First-principles data

hydroxylated monoclinic ZrO2(-111), with 4.5 bridging OH per nm², Zr atom (in C7H11NZr; bonded to N and 5 C, and to 3 O of the surface) of the adsorbed product of the step O-H* + O-Zr(C5H5)(NMe2)2* → (O)2Zr(C5H5)(NMe2)* + HNMe2 (earlier: ZrCp(NMe2)3 binds at O-H and loses NMe2 as HNMe2), coverage 0.75 per nm² by PBEsol ΔSCF on r²SCAN+rVV10 geometries (remark: its lab check passed, but had no case like this; the product may have lower forms; less sure for a transition metal in a compound) => Zr 3d5/2 binding energy shift relative to the substrate peak -0.45 eV